Task: estimate the PBE+D3(BJ) result for trigonal Nb2Mo2S7Se [P3m1].
Answer: computed energy band gap 0.00 eV